{"formula": "5-atom Sb cluster on H-covered Si(100)-(2×1), each dimer atom bearing one H", "case": "lowest form found, unreacted with the surface", "xc": "r2SCAN+rVV10", "remark": "this method missed its lab check; rests on an intact structure that is metastable against reacting with the surface", "E_b = [n E_adatom/slab − E_cluster/slab − (n − 1) E_slab]/n [eV]": 2.01, "detachment energy of one atom to an isolated adatom [eV]": 1.50, "fragmentation energy into adsorbed clusters of 3 and 2 atoms [eV]": 2.47}
{"formula": "a 6-atom Co cluster on monolayer MoTe2", "case": "lowest form found, unreacted with the surface", "xc": "r2SCAN+rVV10", "remark": "this method missed its lab check; an atom lies within the surface; includes the cost of raising sunken adatoms to the surface; a larger cell may hold a lower, longer shape; rests on an intact structure that is metastable against reacting with the surface", "E_b = [n E_adatom/slab − E_cluster/slab − (n − 1) E_slab]/n [eV]": -0.50, "detachment energy of one atom to an isolated adatom [eV]": -0.31}
{"formula": "a 6-atom Fe cluster on hydroxylated monoclinic HfO2(-111), with 2.3 terminal OH and 2.3 bridging OH per nm²", "case": "lowest form found, unreacted with the surface", "xc": "r2SCAN+rVV10", "remark": "this method missed its lab check; rests on an intact structure that is metastable against reacting with the surface", "E_b = [n E_adatom/slab − E_cluster/slab − (n − 1) E_slab]/n [eV]": 1.01, "detachment energy of one atom to an isolated adatom [eV]": 1.45, "energy per metal atom referenced to the bulk phase of the metal [eV]": 1.78, "binding energy per atom relative to free atoms (positive = bound) [eV]": 3.10, "fragmentation energy into adsorbed clusters of 4 and 2 atoms [eV]": 2.31, "fragmentation energy into adsorbed clusters of 3 and 3 atoms [eV]": 2.26}
{"formula": "3-atom Ir cluster on the clean buckled-dimer Ge(100)-p(2×2) surface", "case": "lowest form found, including any reaction with the surface", "xc": "PBEsol", "remark": "the same calculation in r2SCAN+rVV10 missed its lab check; may include a change of the surface itself; an atom lies within the surface; the lowest form lies wholly beneath the top layer; it reacts with the surface, and a lower structure may well be missing", "E_b = [n E_adatom/slab − E_cluster/slab − (n − 1) E_slab]/n [eV]": 0.35, "energy per metal atom referenced to the bulk phase of the metal [eV]": 0.14}